Q: What does SCAN give for AgCu4NiAl2 (Pm) (remark: doubtful: it includes the strain energy of another functional's geometry)?
A: The ΔEf is -0.22 eV/atom.

Q: What does r2SCAN give for YSc2Al2N5 (C2/m)?
A: The volume is 10.9 Å^3/atom.

Q: What does HSE06 give for AgAl3P2Se2 (P-4m2)?
A: The calculated band gap is 2.21 eV.

Task: estimate the HSE06 result for ordered Mg0.25Cd0.75O (Cmmm) (ordered, space group Imma).
Answer: volume 12.2 Å^3/atom

Task: estimate the TM result for LiAu2Al (Fm-3m).
Answer: DOS near EF (about ±0.2 eV) 0.248 states/eV per atom and Fermi velocity averaged over the Fermi surface 12.81 10⁵ m/s

Task: estimate the r²SCAN+rVV10 result for GePb8C3 (P3m1) (-1% biaxial strain parallel to (0001)).
Answer: volume 25.6 Å^3/atom

Q: What does HSE06 give for ordered Co3Al2.5Ga1.5 (Pm) (Pm atomic arrangement with 42% mixed pairs) (remark: doubtful: it includes the strain energy of another functional's geometry)?
A: The ΔEf is -0.20 eV/atom.

Q: What does PBEsol give for Sr3Mn2O5 (Cmmm)?
A: The volume is 13.7 Å^3/atom.

Q: What does AM05 give for Sc3CoGa3Ge2 (P-62m)?
A: The DOS near EF (about ±0.2 eV) is 0.316 states/eV per atom.

Task: estimate the HISS result for Y3Lu3Al2N (Fmm2).
Answer: calculated band gap 0.00 eV

Task: estimate the HSE06 result for ScSeS (P-1) (remark: doubtful).
Answer: harmonic average of the effective mass of holes over crystal directions 0.384 m_0

Task: estimate the r2SCAN result for BaMgCu (P4/nmm) (+2% biaxial strain parallel to (001)) (remark: doubtful).
Answer: strain along the (001) plane normal -3.919 %